Simulation summary

We ran r²SCAN+U on RbPuVF6 (Imma) and found that its energy above the ground-state hull is 90 meV/atom and its density is 5.46 g/cm^3. When Ca4Ni5Te3O18 (No. 15) is calculated with r²SCAN+U, the volume per atom is 12.2 Å^3/atom.